Computed values

| Crystal | Space group | Case | Theory | Result |
|---|---|---|---|---|
| Cs2La2SSe3 | P3m1, no. 156 | +1.5% biaxial strain in the (0001) plane | DFT-r2SCAN | lowest optical phonon at the zone centre (negative if imaginary) 30.96 cm⁻¹; mean electronic relative permittivity 4.663; long-wavelength refractive index (mean over directions) 2.159; birefringence (extraordinary less ordinary index) -0.196 |
| ordered Ta0.6Nb0.4N | P-6m2, no. 187 | - | DFT-PBEsol | lowest optical phonon at the zone centre (negative if imaginary) 93.74 cm⁻¹ |
| CsAu3S2 | P-3m1, no. 164 | - | DFT-r2SCAN | lowest optical phonon at the zone centre (negative if imaginary) 41.77 cm⁻¹ |
| SrCaAu2Sn2 | P-3m1, no. 164 | - | SevenNet-0 (machine-learned potential) | lowest optical phonon at the zone centre (negative if imaginary) 24.90 cm⁻¹ |